Simulation summary

* ZnSiP2 (zinc silicon phosphide) (space group P-4m2): r2SCAN+SOC atomic volume 19 Å3/atom
* GaSrCsCl6 (space group P312): DFT (r2SCAN) crystal density 2.625 g cm⁻³, nearest-neighbor distance averaged over all atoms 2.567 Å, a-axis lattice constant 7.004 Å, unit cell dimension c 7.488 Å, average of the 6 shortest interatomic distances from the Sr site 2.887 Å
* ScLuLa6O2 (space group Fm-3m): MACE-MPA-0 (machine-learned potential) G_VRH 29.64 GPa, Hill Young's modulus EH 75.18 GPa, C11 79.26 GPa, C12 41.43 GPa, C44 40.07 GPa, VRH Poisson's ratio 0.268
* ordered Ba0.5Sr0.5I2 (space group R-3m): HSE12 atomic volume 45 Å3/atom